Calculated properties

compound; symmetry; method; result
CuSbS; Pnma; HSE06; "theoretical minimum vertical gap between the valence and conduction bands 0.64 eV; theoretical E_gap with SO coupling 0.57 eV"
ordered Mg0.4Zn0.6Se; I-4m2; HSE06; theoretical minimum vertical gap between the valence and conduction bands 2.84 eV